Computed values

Compound; Space group; System; Theory; Remark; Result
Br2Zn; I-42d, no. 122; (110)-oriented surface, 10.2 Å film; SOGGA; doubtful: it includes the strain energy of another functional's geometry; surface energy 0.2 J/m2
C4Ti7V; R3m, no. 160; -; HSE06; -; "elastic constant C33 323.3 GPa; elastic constant C44 60.11 GPa; Poisson's ratio (Hill average) 0.297"
Ag5F6; C2/m, no. 12; -; PBEsol; -; volume 15 Å³/atom
C3Ti2Zr2; C2/m, no. 12; -; PBEsol+DMFT; -; theoretical band gap 0.0 eV